First-principles data

Compound	Space group	System	Theory	Remark	Result
In2BiSe4	Imma	-	WC	-	density of electronic states g(E) within roughly 0.4 eV on either side of the Fermi level 0.251 states/eV per atom
Pt2Al3	P-3m1	sodium at the platinum position, 1 in 18	OFR2	-	density of electronic states g(E) within roughly 0.4 eV on either side of the Fermi level 0.200 states/eV per atom
CaBe2N2 (100) surface	I4/mcm	11.1 Å film	HSE06 hybrid DFT	-	calculated E_g (direct) 3.205 eV
Ga2Al3N2P3	P1	neutral gallium-on-aluminum antisite (site 2 of 3), 30-atom cell, from the pure elements	HSE06 hybrid DFT	doubtful: it includes the strain energy of another functional's geometry	ΔE_f 0.80 eV
NiPo	P63/mmc	(10-10) surface, 10.8 Å film	HSE06 hybrid DFT	-	calculated band gap 0.00 eV
Sr4NiO6	R-3c	-	r2SCAN+rVV10	doubtful: it includes the strain energy of another functional's geometry	heat of formation -2.58 eV/atom
TaRh3	-	thin (0001)-oriented layer, about 11 Å thick, with Cu for the outermost Rh	GGA-PBEsol	-	⟨d_NN⟩ 2.580 Å; thickness t measured between outermost atomic centres 8.721 Å; distance from a substituted site to the nearest host atom in the film 2.624 Å
ZrSn2SSe5	Cm	neutral tin vacancy (next to 6 Se), 27-atom cell, from the pure elements	rVV10	doubtful: the cell, or its vacuum, may be too small for this result	ΔE_f 2.54 eV